DFT results

InGaZnO4 [P2/m], N on O's site next to W on In's site, Ga and Zn ordered in rows, charge +1, spin 1/2, on the In site with 6 O at a mean 2.19 Å and the O site with 1 Ga and 3 In at a mean 2.15 Å, about Cs symmetry, nucleus: In with 6 O at 2.15 to 2.23 Å, 3.32 Å from the atom with the most spin, mean of 2 alike by DD-PBE0 on HSE06 geometries (remark: sensitive to the k-mesh) → indium-115 quadrupole coupling constant eQV_zz/h 180 MHz, Voronoi atomic spin population ρ 0.020 electrons
4H-SiC [P63mc, hexagonal], Al-F pair (Al_{Si}–F_{C}), 4H polytype, charge +1, spin 1/2, on the hexagonal site of Si and the quasi-cubic site of C, about Cs symmetry, nucleus: C with 4 Si at 1.83 to 1.90 Å, 1.83 Å from the atom with the most spin, mean of 2 alike by DFT-HSE06 (remark: this charge is never the stable one) → A(¹³C) principal value (smallest in magnitude) 4.07 MHz, middle principal component of the carbon-13 HFC tensor (ordered by magnitude) 4.41 MHz, largest-magnitude principal value of the ¹³C hyperfine tensor 11.9 MHz, core-polarization contribution to the ¹³C isotropic hyperfine coupling constant -1.68 MHz